DFT results

deprotonation of [Fe(C5H7O2)(H2O)4]²⁺ in water to give [Fe(C5H7O2)(OH)(H2O)3]⁺ and H⁺, ligand, in any protonation state: acetylacetonate by LC-ωPBE-D3(BJ)/SMD//B3LYP-D4 with no outer waters and a literature proton hydration energy (remark: the same calculation in ωB97M-V/SMD missed its lab check; the method's mean absolute error on like measurements is 4.1 log units) -> −log Ka at 25 °C 0.3